Simulation summary

At the DFT (r2SCAN) level, MnZn intermetallic (space group Pm-3m) shows an electronic DOS in a window of about ±0.2 eV centered on the Fermi energy of 0.473 states/eV per atom, a degree of spin polarisation around EF of -41.28 % and a maximum local spin moment of 3.876 Bohr magnetons. In experiments on Mn0.50Zn0.50 (alloy, β1, CsCl type, Pm-3m), the ordered moment is 3.4 μB (for Mn, canted, total Mn moment, neutron diffraction). At the HSE06@PBE level, W₂SeTe₃ (space group P3m1) (-1.6% biaxial strain in the (0001) plane) shows a theoretical direct band gap of 1.603 eV. According to MS2, indium gallium aluminum nitride (InGa₄AlN₆) (space group P3m1) (-3% uniaxial strain along [0001]) has an orientationally averaged effective hole mass (harmonic average) of 0.648 m₀. At the PBE+D3(BJ) level, SnPtS₂Se₂ (space group P2/m) shows a lowest optical-branch frequency at the BZ center (negative for an imaginary mode) of 93.16 cm-1. According to DFT (PBE), PdCo₃GeSi₃ (space group Pm) has a ΔHf of -0.42 eV/atom. According to PBE+U, potassium nickel oxide (K₄Ni₂O₅) (space group P2₁/c) has a maximum local spin moment of 1.970 Bohr magnetons. According to PET-OMAD-S (machine-learned potential), Zn₄SSeTe₂ (space group R3m) has a c44 of 23.10 GPa, a Poisson's ratio (Hill) of 0.294, an aggregate compressional wave velocity VP of 4.130 km/s, a polycrystalline transverse sound velocity of 2.229 km/s and a Debye temperature (elastic) of 255.8 K. At the DFT (PBEsol) level, In₂PBi (space group R3m) shows an average volume per atom of 31.3 A^3/atom.